According to RPBE on r2SCAN geometries, Ti vacancy (V_Ti) in amorphous TiB2 (mean value over the sites sampled) (remark: not checked against measurements; a learned potential made the glass; sites were chosen for an easy hop of the host's atom) has a vacancy-mediated migration barrier of an adjacent Ti atom into the empty site of 1.67 eV.
According to PBEsol on r2SCAN geometries, Ti vacancy (V_Ti) in amorphous Ti42C17N41 (mean value over the sites sampled) (remark: not checked against measurements; a learned potential made the glass; sites were chosen for an easy hop of the host's atom) has a vacancy-mediated migration barrier of an adjacent Ti atom into the empty site of 1.37 eV.